Computed values

the first transition state in the aqueous cleavage of the Ti-N bond of Ti(OH)3-NHTi(OH)3 (a cluster model of the oxidised surface of a nitride of Ti) by NH2OH (by its O), 3 further explicit waters, etchant at 1 mol/L, a path on which the metal first binds the new group; at this point: Ti-O forms / ωB97M-V/SMD//B3LYP-D4 / WBI of the Ti–N bond to the leaving group: 0.53 / q$_{IAO}$(central Ti): 1.41 e / IAO charge on the leaving N: -0.96 e / Ti-O Wiberg bond order (forming bond): 0.04